Computed values

1. Mg6Pd2Zn (space group P-3m1): r2SCAN meta-GGA G-modulus 30.5 GPa, Young's modulus E 79.2 GPa, Poisson's ratio (μ) 0.30, theoretical density 4.40 g cm⁻³, modulus of hydrostatic compression 65.1 GPa, universal anisotropy index A^U 1.6